With transition-state theory on optB88-vdW//r2SCAN+rVV10 (no better than guessing on published processes), we obtain for the initial uptake of (cyclopentadienyl)indium after the inhibitor (dimethylamino)trimethylsilane (100 Pa; a full layer wherever it stays) on adsorbate-free TiN(100) paired with non-crystalline SiO2 bearing 4.1 OH per square nanometre (precursor gas at 10 Pa) (remark: r2SCAN+rVV10 missed its lab check on sticking probabilities; first steps on ideal surfaces, not a film's selectivity; one patch of a glass that a learned potential made; the limits are for a further step that takes 1 s or no time; the reference surface relaxed to a lower form; the slab has a lower form; this approach missed its lab check on selectivity; uptake on SiO2 may be too high; uptake on TiN(100) may be too low) a lower limit of log10 of the uptake rate on TiN(100) over that on SiO2 at 150 °C of 10.6, a lower limit of log10 of the uptake rate on TiN(100) over that on SiO2 at 250 °C of 6.1, a log10(r_TiN(100)/r_SiO2) upper bound (150 °C) of 13.7 and a log10(r_TiN(100)/r_SiO2) upper bound (250 °C) of 11.1.